Simulation summary

According to r2SCAN-D4//ωB97X-D3(BJ), gaseous LaCl3(OMe2) (name: trichloro(dimethyl ether)lanthanum) (remark: not checked against measurements) has a vertical ionization potential of 9.80 eV, an adiabatic ionization potential of 9.36 eV, an AEA of 0.72 eV and an anion VDE of 1.26 eV. According to PBE0-D3(BJ)//ωB97X-D3(BJ), the gas-phase ion-pair formation e⁻ + SeMe(vinyl) → Se(vinyl)⁻ + CH3⁺ + e⁻ (remark: not checked against measurements) has a 0 K thermochemical threshold energy of 10.56 eV. At the transition-state theory on r2SCAN+rVV10 (no better than guessing on published processes) level, the initial uptake of bis(ethylcyclopentadienyl)ruthenium after the inhibitor acetic acid (100 Pa; a full layer wherever it stays) on uncovered Mo(110) compared with a SiOCH surrogate, methylated amorphous SiO2 carrying 2.8 Si-bound CH3 and 1.4 OH per nm² (precursor pressure at the surface 10 Pa) (remark: this method missed its lab check on sticking probabilities; first steps on ideal surfaces, not a film's selectivity; one patch of a glass that a learned potential made; the slab may have a lower form; this approach missed its lab check on selectivity) shows a decadic logarithm of the uptake rate ratio r(Mo(110))/r(SiOCH) at 150 °C of 18.3. According to LAK, KCu4Se3 (P4/mmm) (relaxed using the r2SCAN functional) has a ρ₀λ product along a (constant mean free path approximation) of 24.0 ×10⁻¹⁶ Ω m², a (ρ₀λ)_c, constant mean free path of 104 ×10⁻¹⁶ Ω m² and a ρλ product (constant mean free path, from the direction-averaged conductivity) of 32.3 ×10⁻¹⁶ Ω m². According to DFT (LDA), polar orthorhombic Hf0.5Zr0.5O2 (space group Pca2_1) with 12.5% of the cations replaced by Nb and 6.25% of the anions replaced by N (zero stress, single Hf14Zr14Nb4O60N4 SQS, single domain, axis 1 ∥ long axis, axis 3 ∥ P (fluorite reference)) (remark: not checked against measurements) has an elastic stiffness coefficient c11 (Voigt notation) of 418 GPa, an elastic stiffness coefficient c22 (Voigt notation) of 411 GPa, an elastic stiffness coefficient c33 (Voigt notation) of 402 GPa, an elastic stiffness coefficient c23 (Voigt notation) of 143 GPa, an elastic stiffness coefficient c13 (Voigt notation) of 133 GPa and an elastic stiffness coefficient c12 (Voigt notation) of 167 GPa. According to transition-state theory on HSE06-D3(BJ)//r2SCAN+rVV10, the reaction Mo(C6H6)2 → Mo(C6H6)* + C6H6 at a full inhibitor layer of (dimethylamino)trimethylsilane (bound by SiMe3(NMe2) + H* → SiC3H9* + C2H7N; 2.7 per nm²), less one molecule per cell, on amorphous Al2O3 with 7.2×10¹⁴ OH/cm² (1.11 nm² supercell, gas pressure 10 Pa) (remark: not checked against measurements; from a constrained structure, not a true saddle; one patch of a glass that a learned potential made; the slab has a lower form; the true top may be higher; with estimated vibrations) has an Arrhenius parameter Ea for the rate constant from the adsorbed state at 250 °C of 1.45 eV and a lg(k/s⁻¹) for the reaction starting from the adsorbed state, 250 °C of -0.5. According to r2SCAN+rVV10, a tetragonal PbTiO3(001) thin film (space group P4mm) with platinum (001) top and bottom electrodes shorted together (17 cation planes thick, ending in PbO, fcc Pt strained to fit the film, abrupt single-domain model, with Sr in place of all the outermost cations at its top interface, polarized away from the top interface, at the interface that the polarization points away from) (remark: not checked against measurements) has an areal number density of film O to electrode Pt contacts of 6.6 per nm², a closest O(film)···Pt(electrode) contact of 1.97 Å, a mean interfacial bond length between film O and electrode Pt of 1.97 Å, an areal number density of film Sr to electrode Pt contacts of 33.2 per nm², a closest Sr(film)···Pt(electrode) contact of 3.00 Å and a mean interfacial bond length between film Sr and electrode Pt of 3.63 Å. At the DD-RSH-CAM level, the Na_Al defect in YAl3N4 (Cm) (ordered-alloy cell, site 2a, N coordination number 4, mean interatomic distance to these N atoms 1.95 Å) (remark: this charge state isn't settled) shows a closest sodium–nitrogen distance, charge state -2 of 2.27 Å and a displacement of Na from the lattice site in charge state -2 of 0.09 Å. According to transition-state theory on HSE06-D3(BJ)//r2SCAN+rVV10, the reaction Ru(tmm)(CO)3 → Ru(tmm)(CO)2* + CO (Ru(tmm)(CO)3 = tricarbonyl(trimethylenemethane)ruthenium) at a full inhibitor layer of methanesulfonic acid (bound by MeSO3H + OH* → CH3SO3* + H2O; 0.7 per nm²) on methylated amorphous SiO2 (a model of SiOCH), with 2.8 Si-CH3 and 1.4 OH per nm² (1.45 nm² cell, gas at 10 Pa) (remark: not checked against measurements; one patch of a glass that a learned potential made; the slab may have a lower form; with estimated vibrations) has an Arrhenius parameter Ea for the rate constant from the adsorbed state at 250 °C of 1.81 eV, a lg(k/s⁻¹) for the reaction starting from the adsorbed state, 250 °C of -4.4, a log10 of the back-reaction rate constant in s⁻¹ at 250 °C of 10.3, an Arrhenius activation energy for product desorption into the gas phase at 250 °C of 0.23 eV, a log10[k_des(product) (s⁻¹)] at 250 °C of 11.8 and a base-10 logarithm of the reactive sticking coefficient, 250 °C of -17.5. At the harmonic transition-state theory on rev-vdW-DF2 level, dissociation of adsorbed C2H6 into C2H5* and H* on Al-terminated RuAl(100) (remark: this method missed its lab check on barriers) shows a 200 °C forward rate constant, log10(k/s⁻¹) of -2.4, a 300 °C forward rate constant, log10(k/s⁻¹) of -0.1, a 400 °C forward rate constant, log10(k/s⁻¹) of 1.5, a log10 kb (s⁻¹ per site, unit coverages) at 300 °C of 1.0 and a log10 of the reaction probability per incident gas molecule at 300 °C of -12.2. According to DFT-PBEsol, polar orthorhombic (Pca21) HfO2 (single-domain (111) epitaxial film at -3% in-plane biaxial strain, 1 ∥ long axis, 3 ∥ polarization defined relative to the fluorite phase) (remark: not checked against measurements) has an e33 of -1.98 C/m2, an e31 of -1.09 C/m2, an e32 of -1.60 C/m2, an e15 of -0.10 C/m2 and an e24 of 0.78 C/m2. According to transition-state theory on r2SCAN+rVV10, one NH3 molecule in a-SiBCN containing 8 at.% H (Si28B24N54C8H10 cell) (at the diffusion bottleneck of one model cell, within a ring of 4 silicon, 5 boron and 9 nitrogen atoms, centred 1.65 Å from the nearest atom of the undistorted glass, with a closest contact of 1.84 Å between N and H) (remark: not checked against measurements; the glass is a bond-switching model; for the intact gas, which may also react with the glass; a lower path may be missing; uncertain by an order of magnitude or more; a real film may be far more permeable) has a cell-specific log10 permeability (mol/(m s Pa), dilute gas, T = 200 °C) of -17.8 and a cell-specific log10 permeability (mol/(m s Pa), dilute gas, T = 400 °C) of -17.0. At the HISS level, a nearest-neighbor H_i–Pd_Si pair in silicon-I (total spin moment of 0 μB in the +1 charge state and 1 μB in the 0 charge state) shows a configuration coordinate displacement ΔQ for the +1/0 transition of 1.73 amu^½ Å and a maximum ionic displacement between the +1 and 0 charge states of 0.20 Å. At the r2SCAN (VASP) level, CsCl-type PdIn (remark: not checked against measurements) shows a specific Sharvin conductance, (001) plane of 0.833 ×10¹⁵ S/m², a specific Sharvin conductance, (110) plane of 0.812 ×10¹⁵ S/m², a specific Sharvin conductance, (111) plane of 0.845 ×10¹⁵ S/m² and an orientation-averaged ballistic conductance per unit area of 0.828 ×10¹⁵ S/m². According to HSE06 on r2SCAN geometries, an H atom (neighbours Ga at 1.60 Å (which has 3 O), Zn at 2.18 Å (4 O), In at 2.29 Å (5 O); nearest O at 2.44 and 2.63 Å) at an O vacancy holding one H (charge +1; as H on metal; the missing O was bonded to 1 In, 2 Ga and 1 Zn; nearest metals Ga at 1.8 Å, Zn at 2.1 Å, In at 2.3 Å, Ga at 2.3 Å and Ga at 3.4 Å) in InGaZnO4 in the amorphous state (remark: such values missed their lab check, which had only other elements; a learned potential made the glass) has a C_Q(²H) of 0.071 MHz and an EFG tensor asymmetry of 0.25. At the LAK level, Ta (Im-3m) (r2SCAN structure) shows a ρ₀λ figure of merit in the constant-mean-free-path approximation of 4.54 ×10⁻¹⁶ Ω m².